According to HSE06@PBE, a neutral vacancy on the S sublattice (next to 1 Si and 2 Sn) in ordered Sn0.5Si0.5SSe [Pm] (24-site supercell) has a calculated widest gap in the density of states around EF of 0.804 eV and a calculated HOMO-LUMO energy gap ΔEHL of 0.804 eV.
At the PBEsol level, substitutional Sn on the In site (site 2 of 2) in In2GaP3 [P3m1] (1/8 substitution) shows a substitution energy E_sub of 0.92 eV.